HSE06 gives Ta₄W₃ [#139] an atomic volume of 16.9 Å^3/atom. PBEsol gives Al₂As₃Bi₃In₄ [#156] a bulk modulus of 45 GPa. HSE06+D3(BJ) predicts that Te4Sb3AsBr4 [Cm] has a lowest optical phonon frequency at Γ (imaginary shown as negative) of 36.96 1/cm. MS2 predicts that CuGa₃Sr₂ [#187] (remark: doubtful: it includes the strain energy of another functional's geometry) has a formation energy from the elements of -0.35 eV per atom. SevenNet-l3i5 (machine-learned potential) gives AlPS3Se [P1] a formation energy from the elements of -0.53 eV per atom. r2SCAN gives rock-salt BaTe [#225] a polycrystalline shear modulus in the Voigt-Reuss-Hill approximation of 17.98 GPa, a Hill Young's modulus E_H of 45.13 GPa, a C11 of 72.97 GPa, a C12 of 9.60 GPa, a C44 of 12.07 GPa and a VRH Poisson's ratio of 0.255. r2SCAN predicts that Cl₄LiMgNa [#10] has a formation energy from the elements of -2.12 eV per atom. GLLB-SC predicts that cassiterite (O₂Sn) has a reciprocal of the direction-averaged inverse hole effective mass of 1.774 m₀. PBEsol gives ordered In₀.₇₅Ga₀.₂₅P₀.₂₅As₀.₇₅ [#160] a calculated band gap E_g of 0.00 eV. TM gives Mg2Ru2P [P4/mbm] an atomic volume of 15.5 Å^3/atom. PBEsol predicts that BeP₃SbSi₂Zn [#1] has a density ρ of 3.713 g/cm³, an average nearest-neighbor distance of 2.249 angstrom, a unit-cell parameter a of 5.373 angstrom, a b of 5.399 angstrom, a c lattice constant of 6.503 angstrom and a mean bond length at the P site for 4-fold coordination of 2.273 angstrom. r2SCAN predicts that F₆PbPd [#148] (-2% (0001) biaxial strain) (remark: doubtful: two programs disagree under PBEsol) has an atomic volume of 15.1 Å^3/atom. HSE06 predicts that CrIr₄Ru₂Ti [#123] has a calculated band gap E_g of 0.00 eV. PET-OMat-S (machine-learned potential) predicts that Cu₃RuY₄ [#123] has an atomic volume of 20.6 Å^3/atom. PBEsol predicts that WC-type SZr [#187] (-1% (101̄0) biaxial strain) (remark: without LO-TO splitting) has a highest optical phonon frequency at Γ of 339 1/cm. PET-OMAD-S (machine-learned potential) gives C₄TiV₄ [#87] an atomic volume of 9.9 Å^3/atom.